Calculated properties

RhSbO4 [P21/c], (010) surface, 9.2 Å film; r2SCAN+rVV10; ionization potential 6.35 eV